Computed values

## Y0.5Sc0.5B2 in P6/mmm, random alloy
r²SCAN results
avg. NN spacing (Y–B): 2.65 angstrom
avg. NN spacing (Sc–B): 2.61 angstrom

## Pt2Ga3 in P-3m1, (0001) surface, ending in Ga over Pt
r²SCAN results
work function: 4.46 eV